First-principles data

Compound  Symmetry  System  Method  Remark  Result
amorphous InGaZnO_x (In/Ga/Zn molar ratio 2/3/1)  -  O atom (bonded to 3 In and 1 Zn; to 2 In and 1 Zn without the defect; 3.98 Å from the defect) at interstitial H (charge +1; as a hydroxyl; nearest metals Ga at 2.4 Å, In at 2.5 Å, Ga at 2.5 Å, Ga at 2.8 Å and Ga at 3.0 Å)  r²SCAN  not checked against measurements; a learned potential made the glass; includes a lasting rearrangement of the glass; without the cell's charged background, about 0.2 eV higher per unit of positive charge; with the core hole its sign may differ  initial-state O 1s binding-energy shift (relative to its element's mean in the defect-free film) 0.80 eV; initial-state O 1s binding-energy shift (relative to the same atom without the defect) 0.48 eV
single Ag atom adsorbed on Cu(111) at a biaxial strain of −3%  -  -  transition-state theory on PBEsol with r2SCAN+rVV10's prefactor  not checked against measurements; only a scale, as the barrier is under 3 kT  rate per path of hopping in the easiest direction (25 °C) 3.6e+11 s⁻¹; rate per path of hopping in the easiest direction (100 °C) 4.6e+11 s⁻¹; rate per path of hopping in the easiest direction (250 °C) 6e+11 s⁻¹; rate per path of hopping in the easiest direction (400 °C) 6.9e+11 s⁻¹
rearranged form of fluorinated wurtzite ZnO(10-10), with F, after replacing 1.5 O per nm² by 2 F each  -  reaction O(surface) + F2(g) → 2 F(surface) + 1/2 O2(g), 1.34 nm² cell  HSE06//r2SCAN+rVV10  not checked against measurements; a rebuilt layer, which a real surface needn't reach  mean reaction energy (from zero up to this coverage) -3.48 eV
gas-phase dissociative electron attachment e⁻ + AlMe2(OPh) → AlMe2⁻ + OPh  -  -  CCSD(T)//ωB97X-D3(BJ)  not checked against measurements  thermochemical threshold energy at 0 K 3.49 eV
H_i near the interface of Al0.25Ga0.75As grown pseudomorphically on GaAs(001)  -  2.8 Å into the Al0.25Ga0.75As from interface 1, bonded to 1 As + 1 Ga at charge +1, bonded to 1 Al at charge -1, Fermi level at the VBM of GaAs, against H2 molecules  HSE  one site in one model; its depth differs with its charge; not checked against measurements  formation energy (charge +1) 0.82 eV
amorphous InGaZnO_x (In/Ga/Zn molar ratio 3/2/1)  -  In atom (bonded to 6 O; 2.94 Å from the defect) at interstitial H (charge -1; as H on metal; nearest metals Ga at 1.7 Å, Zn at 1.7 Å, Ga at 2.4 Å, In at 2.9 Å and In at 2.9 Å)  r²SCAN  not checked against measurements; a learned potential made the glass; usually not the lowest form at this charge; without the cell's charged background, about 0.2 eV higher per unit of positive charge; with the core hole its sign may differ  initial-state In 1s binding-energy shift (relative to its element's mean in the defect-free film) -0.54 eV; initial-state In 1s binding-energy shift (relative to the same atom without the defect) -0.02 eV
amorphous WSi2 with one W atom replaced by La  -  arithmetic mean over sites  r²SCAN  not checked against measurements; a learned potential made the glass; some hops differ from the host atom's; only 2 sites gave a value; sites were chosen for an easy hop of the host's atom  binding energy to a neighbouring W vacancy (positive if they attract) 2.08 eV
α-AlF3(01-12) at its sixfold-coordinated site  -  reaction AlCl* + F* + HCl(g) → AlCl2* + HF(g) at a top Al atom (originally bonded to 6 F), surface area of 1.92 nm² per cell  rev-vdW-DF2//r2SCAN+rVV10  not checked against measurements; a state may be metastable  reaction energy of the ligand's uptake 0.87 eV
gas-phase protolysis MoH2(EtCp)2 + N2H4 → MoH2(NH2NH)(EtCp) + EtCpH  -  EtCpH: 1-ethylcyclopentadiene  ωB97X-D3(BJ)  -  Mo-N distance (new bond in the first product) 1.93 Å; Mo-N Mayer bond order (new bond in the first product) 1.26; Hirshfeld charge on the Mo in the first product 0.38 e; H-C distance (new bond in the second product) 1.11 Å; H-C Mayer bond order (new bond in the second product) 0.92
TiO2  I41/amd  brittle cleavage parallel to the (001) crystallographic plane, anatase, split between layers spaced 1.58 Å apart, with O as the outermost layer on each side  r²SCAN  -  rigid separation energy (at a rigid opening of 0.15 Å) 0.163 J/m²; rigid separation energy (at a rigid opening of 0.3 Å) 0.500 J/m²; rigid separation energy (at a rigid opening of 0.36 Å) 0.651 J/m²; rigid separation energy (at a rigid opening of 0.45 Å) 0.875 J/m²; rigid separation energy (at a rigid opening of 0.6 Å) 1.222 J/m²; rigid separation energy (at a rigid opening of 0.8 Å) 1.610 J/m²
H-terminated Si(001)-(2×1) under −3.0% biaxial strain  -  neutral Te atom on Si's site, A = 2.22 nm² per surface cell  r2SCAN+rVV10  this method missed its lab check; includes a rearrangement of the surface  segregation energy from the ninth atomic layer to the third atomic layer (under a dimer row) (negative if favourable) -0.38 eV
CHCHCHCHCCH(ads) → CHCCHCHCCH(ads) + H(ads) on the W(110) surface  -  -  rev-vdW-DF2  not checked against measurements  reaction energy (each species adsorbed separately) -1.10 eV
clean Ta(110)  -  C atom (bonded to 2 C and N, and to Ta of the surface) of intact adsorbed aniline, surface coverage 0.81 nm⁻²  RPBE ΔSCF on r2SCAN+rVV10 geometries  its lab check passed, but had no case like this  core-level C 1s binding energy (from the Fermi level, calibrated to one measured line) 285.99 eV
clean Mo(110)  -  surface Mo atom (bonded to 10 Mo, and to 2 C of the adsorbate; 0.1 Å above the adsorbate-free surface's top heavy atom; one of 2 alike) beside intact adsorbed C2H2, surface coverage 0.89 nm⁻²  r2SCAN on r2SCAN+rVV10 geometries  -  Bader charge of Mo (ground state) 0.30 e; Bader charge of Mo (with the core hole, counting its charge) -0.15 e
ordered Hf0.5Zr0.5O2  Pc  N_O-N_O, polar orthorhombic phase, Hf and Zr in alternate (001) planes, charge +1, spin 1/2, on the O site with 1 Hf and 2 Zr at a mean 2.11 Å and the O site with 1 Hf and 2 Zr at a mean 2.11 Å, about C1 symmetry, nucleus: N with 1 N at 1.36 Å, 2 Zr at 2.19 to 2.20 Å and 2 Hf at 2.34 to 2.90 Å, part of the defect, 1.36 Å from the atom with the most spin  r2SCAN on HSE06 geometries  -  quadrupole coupling eQVzz/h of ¹⁴N -3.38 MHz; net spin on the atom (in its Voronoi cell) 0.288 electrons
GaAs(110), with one OH on each top Ga and one H on each top As  -  band of the antisymmetric Si-C stretch of CH3 bonded to Si (mixed with the rock of CH3 bonded to Si; 2 modes per cell) at the reacting site after the step O-H* + SiMe3(NMe2) → O-SiMe3* + HNMe2, 1.4 nm² cell  GGA-PBEsol  not checked against measurements; the product may have lower forms; rough, from few k-points  infrared intensity (per cell, summed over both in-plane directions) 2.4 km/mol
pristine RuAl(110)  -  ordered monolayer of the phosphonic acid C6H6F9O3P (R-PO(OH)2 → RPO3H* + ½ H2, R = 1H,1H,2H,2H-perfluorohexyl), grafting density 3.19 molecules/nm², 2 per simulation cell  optB88-vdW on rev-vdW-DF2 geometries  not checked against measurements; r2SCAN+rVV10's magnetism here may be an artefact  reaction energy per molecule (from the uncoated surface and the gas, negative if favourable) -2.72 eV
MgZnO2  Pmc21  interstitial F, an ordered alloy  r2SCAN with HSE06 band edges  a lower state may be missing; the guest may have taken a host atom's site  highest stable charge 1 e
CoSi2  Fm-3m  added Sn atom, having taken the site of one Si, which it pushed off  RPBE + defect scattering theory  not checked against measurements; less reliable, as a host atom has left its site  residual resistivity in the dilute limit 17.6 μΩ cm per at.%
Ga dangling bond with two Sb and one O back-bond near the Al2O3/Ga-terminated GaSb(001) interface  -  0.2 Å into the GaSb from interface 1, the upper cation-terminated (001) face of GaSb against Al2O3, total charge +1, reaction: Ga-H + H on an anion → bare Ga + H2  HSE06 + transition-state theory with a kT/h prefactor  one path at one site in one model; not checked against measurements  log10 of the zero-point-corrected reverse rate per second (at 125 °C) 10.4; log10 of the zero-point-corrected reverse rate per second (at 400 °C) 11.6
F-covered Rh(100) at a coverage of 20.9 F atoms/nm², starting from the clean surface  -  surface area of 1.15 nm² per cell  r2SCAN+rVV10  a rebuilt layer, which a real surface needn't reach; its electronic state is in doubt; r2SCAN+rVV10's magnetism here may be an artefact  mean Bader charge before the modification (surface Rh bonded to 2 F of the added atoms) -0.04 e; mean Bader charge after the modification (surface Rh bonded to 2 F of the added atoms) 0.48 e; mean length of the intact back bonds to Rh before the modification (surface Rh bonded to 2 F of the added atoms) 2.648 Å; mean length of the intact back bonds to Rh after the modification (surface Rh bonded to 2 F of the added atoms) 2.686 Å
Si-H oxidation in SiH2(NH2)-H by aqueous HO2⁻ (H-rich nitride or polysilazane cluster model)  -  1 M etchant, +3 explicit H2O, multi-step oxidation  DLPNO-CCSD(T)/CBS//B3LYP-D4 plus ωB97M-V/SMD solvation  this method missed its lab check  Gibbs energy of the reactant complex relative to the separated reactants (25 °C) 12.8 kJ/mol; Gibbs energy of the first intermediate relative to the separated reactants (adduct, 25 °C) 17.0 kJ/mol; Gibbs energy of the second transition state relative to the separated reactants (H transfer, 25 °C) 26.5 kJ/mol; Gibbs energy of the second intermediate relative to the separated reactants (adduct, 25 °C) -20.7 kJ/mol; Gibbs energy of the third transition state relative to the separated reactants (Si-O forms, 25 °C) 38.0 kJ/mol; Gibbs energy of the third intermediate relative to the separated reactants (adduct, 25 °C) -4.8 kJ/mol
c-BN  -  Sb_i, lowest-energy structure on the migration pathway  HSE  a rival form or path lies close; not checked against measurements  relaxation volume (charge -1, Fermi level at the valence band top) 28.9 Å³; relaxation volume (charge -1, Fermi level at the conduction band bottom) 28.4 Å³
near-interface S vacancy complexed with 2 H atoms at a-SiO2/monolayer MoS2  -  1.5 Å from interface 1, on the MoS2 monolayer side  HSE06+D3(BJ)  one site in one model; a broken-symmetry spin state; not checked against measurements  binding energy (positive if bound) relative to 2 separate atoms of interstitial H 0.4 Å into the monolayer MoS2 (Fermi level at the CBM of monolayer MoS2) 2.95 eV